DFT results

| Crystal | System | Theory | Result |
|---|---|---|---|
| dibismuth tritelluride (Bi2Te3) | 2D sheet | r²SCAN+D3(BJ) | calculated energy band gap 1.38 eV |
| InGaSe2 | 2D sheet, two stacked monolayers, same orientation, selenium over hollow sites | PBE+D3(BJ) | unit-cell edge length a 3.894 angstrom; average nearest-neighbor distance ⟨dNN⟩ 2.571 angstrom; thickness between the outermost atoms 13.29 angstrom; interlayer separation d (center to center) 8.168 angstrom |